Simulation summary

Mo substituting for Cu at the Σ5 (310)[001] symmetric tilt grain boundary in θ-CuAl2, 1.1 solute atoms/nm² / r²SCAN (remark: not checked against measurements; may include another fault beside the boundary; a lower, rearranged form isn't counted) / segregation energy at the most favourable site relative to the corresponding bulk CuAl2 site, negative if bound -0.14 eV